Simulation summary

With DFT (r2SCAN), we obtain for the (101) face of K4TeO5 (I4, tetragonal) (remark: may be polar) a specific surface energy of 0.45 J m⁻². Calculations on the (20-1) surface of Cu2TiSe3 (C2/m) with DFT (r2SCAN) yield a specific surface energy of 0.16 J m⁻². Calculations on the (211) surface of NdMg4Ga2 (P42/mnm) with DFT (r2SCAN) yield a specific surface energy of 0.89 J m⁻². With r²SCAN+rVV10, we obtain for the (102) face of NaSr2NdTi4O12 (P-42m, tetragonal) a specific surface energy of 1.48 J m⁻². Calculations on the (10-10) face of ThPtAl (P-62m, hexagonal) with DFT (r2SCAN) yield a specific surface energy of 1.57 J m⁻². With DFT (r2SCAN), we obtain for the (01-15) face of Fe2Co2Ge (R-3m, rhombohedral) a specific surface energy of 1.98 J m⁻². Calculations on the (102) surface of Ta4NiAl (P4/mcc) (no spin) with DFT (r2SCAN) yield a specific surface energy of 2.91 J m⁻². Calculations on the (10-3) surface of SnTe3 (P21/m) with r²SCAN+rVV10 yield a specific surface energy of 0.33 J m⁻². With DFT (r2SCAN), we obtain for the (011) face of Dy2Co5B4 (Fmmm, orthorhombic) a specific surface energy of 2.36 J m⁻². With DFT (r2SCAN), we obtain for the (10-12) face of GdZnAl (P63/mmc, hexagonal) a specific surface energy of 1.16 J m⁻². With DFT (r2SCAN), we obtain for the (331) surface of MnN (F-43m) a specific surface energy of 1.32 J m⁻². Calculations on the (10-10) face of PrPd2Ga3 (P6/mmm, hexagonal) with DFT (r2SCAN) yield a specific surface energy of 1.17 J m⁻². Calculations on the (100) face of sulvanite Cu3NbSe4 (P-43m, cubic) with DFT (r2SCAN) (remark: may be polar) yield a specific surface energy of 0.63 J m⁻². Calculations on the (111) face of Ca2AgSi3 (Fmmm, orthorhombic) with DFT (r2SCAN) yield a specific surface energy of 0.92 J m⁻². With DFT (r2SCAN), we obtain for the (01-15) face of TiNb2C2 (R-3m, rhombohedral) a specific surface energy of 2.25 J m⁻². With DFT (r2SCAN), we obtain for the (11-23) face of CrN2 (P63/mmc, hexagonal) (ISPIN = 1) a specific surface energy of 2.92 J m⁻².